Simulation summary

- Mn3 Se1 Te2 [#164], neutral antisite Te on the Mn sublattice (TeMn) (next to 6 Te), 24 atoms/cell: DFT (PBEsol) density of states within about 0.4 eV of the Fermi energy 0.761 states/eV per atom, spin polarisation of the electronic states near the Fermi level -35.82 %, net spin magnetic moment per cell 44.5 μB, highest spin magnetic moment among all atomic sites 3.818 μB
- Ru3Pt [P-6m2], Ag substituting for Ru (site 3 of 4), under -1% of biaxial strain in the (0001) plane, 16.7% Ag: DFT-LDA density of states within about 0.4 eV of the Fermi energy 1.039 states/eV per atom
- Ga1 In1 Se2 [#123]: rSCAN density of states within about 0.4 eV of the Fermi energy 0.372 states/eV per atom
- AgHg3Li12 [Pm-3m]: PBE+D3 density of states within about 0.4 eV of the Fermi energy 0.427 states/eV per atom
- Co1 Fe1 [#221], neutral Fe vacancy defect (VFe), 32 atoms/cell: DFT (PBEsol) (remark: doubtful) density of states within about 0.4 eV of the Fermi energy 0.655 states/eV per atom, spin polarisation of the electronic states near the Fermi level -46.49 %
- Ag3 Cu3 Sn2 [#6], Cd dopant on an Ag site (CdAg) (site 1 of 3), with 16.7% cadmium: PBE+D3(BJ) density of states within about 0.4 eV of the Fermi energy 0.244 states/eV per atom
- Ge1 Si2 Sn1 [#51]: DFT-LDA density of states within about 0.4 eV of the Fermi energy 0.130 states/eV per atom
- C3 Hf2 N1 Zr2 [#166], neutral antisite N on the C sublattice (NC) (next to 3 Hf and 3 Zr), 32 atoms/cell: DFT (PBEsol) density of states within about 0.4 eV of the Fermi energy 0.188 states/eV per atom
- KLaAl8 [C2/m], neutral Al vacancy (site 1 of 4), 30-atom cell: DFT (PBE) density of states within about 0.4 eV of the Fermi energy 0.352 states/eV per atom
- Nb1 Si4 W1 [#11]: DFT (PBE) density of states within about 0.4 eV of the Fermi energy 0.256 states/eV per atom
- TaNb3P4 [Pm], neutral Nb vacancy (site 2 of 3), 32-atom cell: DFT (PBE) density of states within about 0.4 eV of the Fermi energy 0.582 states/eV per atom
- L12 LuPd3, Ti dopant on a Lu site (TiLu), with 12.5% titanium: vdW-DF-cx (remark: doubtful) density of states within about 0.4 eV of the Fermi energy 0.415 states/eV per atom